DFT results

crystal	symmetry	system	method	remark	calculated VBM–CBM gap [eV]
rhombohedral Ag3Pt2	R-3m	(10-11) surface, d_slab = 9.6 Å	r²SCAN+SOC	-	0.00
CdHg2Zn2Se5	R3m	-	hybrid DFT (HSE06)	-	0.76
trigonal Bi2TiHf3P2	P3m1	(11-20) surface, d_slab = 5.6 Å	DFT (r2SCAN)	-	0.00
triclinic CuClI	P-1	(100) surface, d_slab = 12.1 Å	HISS	-	0.00
Sc4InGeC2	P-6m2	(11-20) surface, 4.9 Å film	hybrid DFT (HSE06)	-	0.00
tetragonal Al2Ag2La	P4/nmm	-	hybrid DFT (HSE06)	-	0.00
orthorhombic InHg2AuS4	Pmn2_1	-	hybrid DFT (HSE06)	-	1.62
hexagonal Al3Co2RhHf3	P-62m	(10-10) surface, d_slab = 5.9 Å	hybrid DFT (HSE06)	-	0.00
GaAl4N5	I4/m	(110) surface, 18.3 Å film	vdW-DF3-opt2	-	2.49
tetragonal SnTaTi	I4/mmm	(001) surface, d_slab = 7.3 Å	DFT (PBEsol)	-	0.00
orthorhombic Na3Sr2CaSb2Bi	Amm2	(010) surface, d_slab = 20.9 Å	DFT (r2SCAN)	-	0.79
VW	P4/nmm	(001) surface, 12.2 Å film	DFT (r2SCAN)	-	0.00
SrWO4	-	(010) film, about 12 Å thick (on the ordered crystal's own axes)	DFT (PBEsol)	-	3.87
monoclinic Zn4Hg2Cd2Se5S3	Pm	-	ωB97X	-	5.35
monoclinic HgZn2MgSeTe3	Pm	-	evGW0@PBEsol	-	1.57
orthorhombic Sn2CoCe2La4	Amm2	-	AM05+SOC	-	0.00
orthorhombic NaO	Cmce	(110) surface, d_slab = 10.7 Å	N12-SX	-	3.06
tetragonal NbHf2Ge2	P4/mbm	-	mBEEF	-	0.00
rhombohedral SnIn5	R32	(10-10) surface, d_slab = 8.2 Å	HSEsol	-	0.00
monoclinic Ag2Mn2AsS6	C2/m	(110) surface, d_slab = 15.2 Å	HSE12	not the ground state	0.00
orthorhombic AlAsO4	Cmmm	(100) surface, d_slab = 9.0 Å	vdW-DF3-opt1	-	0.00
Sr2MoAgO6	C2/m	-	DFT (PBEsol)	-	0.00
monoclinic GdP5	P2_1/m	(001) surface, d_slab = 15.5 Å	hybrid DFT (HSE06)	doubtful: the cells may differ in a second way, such as a distortion that only some of them made, so their differences needn't come from the stated change	0.44
tetragonal NiRhMg4	I422	(100) surface, d_slab = 6.2 Å	DFT (PBEsol)	-	0.00
Al2GaPdLa	-	(100) surface slab, approximately 9 Å in thickness, {100}-oriented in the parent tetragonal frame, silicon in place of the outermost aluminum	hybrid DFT (HSE06)	-	0.00
Sn3GeSe4S4	P1	-	HSE06+D3(BJ)	-	2.43
MgCd3Zn2Se6	Cm	-	hybrid DFT (HSE06)	-	1.95
tetragonal HgAg2GeSe4	I-42m	-	HISS+SOC	-	0.74
orthorhombic AlCu3Ti2	Cmmm	(010) surface, d_slab = 19.0 Å	AM05	-	0.00
AgF2	-	(010) surface slab, about 11 Å thick, with bromine in place of the outermost fluorine	hybrid DFT (HSE06)	-	0.00
monoclinic Zn2Ba3Ge4	C2/m	-	vdW-DF3-opt2	-	0.00
orthorhombic Sn2OFBr	Cmme	(110) surface, d_slab = 10.3 Å	HISS	-	3.29